First-principles data

Within transition-state theory on ωB97M-V//r²SCAN+rVV10, the reaction O-H* + Hf(MeCp)2Me(OMe) → O-Hf(MeCp)2Me* + MeOH (Hf(MeCp)2Me(OMe) = methoxo(methyl)bis(methylcyclopentadienyl)hafnium) at a full inhibitor layer of bis(dimethylamino)dimethylsilane (bound by SiMe2(NMe2)2 + H* → SiC4H12N* + C2H7N; 2.1 per nm²) on amorphous SiO2 with 4.1 OH per nm² (1.45 nm² cell, gas at 10 Pa) (remark: not checked against measurements; one patch of a glass that a learned potential made; the slab has a lower form; with estimated vibrations) is found to have a log10 of the net rate per site in s⁻¹ at 150 °C, for this reaction in the absence of competing ones of -9.0, a log10 of the net rate per site in s⁻¹ at 250 °C, for this reaction in the absence of competing ones of -8.4 and a log10 of the net rate per site in s⁻¹ at 350 °C, for this reaction in the absence of competing ones of -8.0.